Calculated properties

Formula, Symmetry, System, Functional, Result
c-indium sesquioxide, -, "F substitutional on O complexed with a Mg substitutional on In, charge +1, spin 1/2, on the In site with 6 O at a mean 2.18 Å, about C1 symmetry, nucleus: In with 6 O at 2.13 to 2.30 Å, 4.83 Å from the atom with the most spin", DD-PBE0 on HSE06 geometries, CQ(¹¹⁵In) -99.3 MHz; spin-up minus spin-down electron count in the atom's Voronoi cell 0.000 electrons
monoclinic IGZO (InGaZnO4), P2/m, "Zn-site vacancy complexed with a Zn-site vacancy, Ga and Zn ordered in rows, charge -1, spin 1/2, about C1 symmetry, nucleus: In with 6 O at 2.08 to 2.27 Å, 2.27 Å from the atom with the most spin", HSE06, CQ(¹¹⁵In) -209 MHz; quadrupolar asymmetry parameter ηQ 0.62; spin-up minus spin-down electron count in the atom's Voronoi cell 0.001 electrons; atomic s spin population ρs (PAW sphere) -0.002 electrons; d-orbital spin population in the atom's PAW sphere 0.002 electrons